Simulation summary

compound & symmetry & case & method & remark & result \\
\hline
MnRu2PtNi4 & P4/mmm & - & PBEsol & without LO-TO splitting & highest-frequency Γ mode without LO–TO splitting 253 cm^-1 \\
tetragonal NiSiP$_2$ & #115 & -1% isotropic strain within the (001) plane & PBEsol & - & volume 16.3 Å^3/atom \\
monoclinic copper tungsten sulfide (CuWS$_4$) & #13 & P = 4 GPa & WC & - & density of states N(E) averaged over approximately E$_F$ ± 0.4 eV 0.490 states/eV per atom \\
cubic K$_6$Bi$_2$SC$_4$O$_{16}$ & #203 & - & r2SCAN & - & heat of formation -1.61 eV/atom \\
Ba2Sc2Sn2O & I4/mmm & on the lattice of Ba2Y2Sn2O & r2SCAN & - & optical reflectance for 589 nm light 38.69 %; refractive index at a wavelength of 589 nm 3.212; absorption index k at 589 nm 1.793; refractive index at a wavelength of 193 nm 0.934; absorption index k at 193 nm 1.578 \\
orthorhombic Ag$_3$ClI$_2$ & #44 & - & PBEsol & - & calculated E$_g$ 1.06 eV \\
triclinic C$_{14}$H$_6$Br$_2$O$_2$ & #2 & P = 4 GPa & rVV10 & doubtful & directionally averaged hole effective mass (harmonic mean) 3.556 m_0 \\
trigonal BaRuSbO$_6$ & #149 & - & PBEsol+DMFT & - & largest paramagnetic-state d-shell local moment at long times 2.416 μ_B; maximum short-time (τ = 0) d-shell moment 2.725 μ_B \\
rhombohedral intermetallic CoAgSn$_6$ & #148 & - & BEEF-vdW & - & density of states N(E) averaged over approximately E$_F$ ± 0.2 eV 0.508 states/eV per atom \\
hafnon (HfSiO$_4$) & - & -1% [001] uniaxial strain & r2SCAN & - & calculated minimum direct energy gap 6.383 eV \\
tetragonal MnBiNO & #129 & P = 12 GPa & r2SCAN & - & density of states N(E) averaged over approximately E$_F$ ± 0.2 eV 0.429 states/eV per atom; spin polarization near the Fermi level -79.74 %; maximum spin magnetic moment on a single atom 3.071 μ_B \\
trigonal Hf$_4$SnS$_7$Se$_3$ & #156 & ε = +2.4% along [11$\bar{2}$0], all other strain components zero & HSE06+D3 & - & nearest-neighbor distance averaged over all atoms 2.561 Å; smallest first-neighbour distance of selenium 2.651 Å; largest Se–ligand distance in the first coordination shell 2.675 Å \\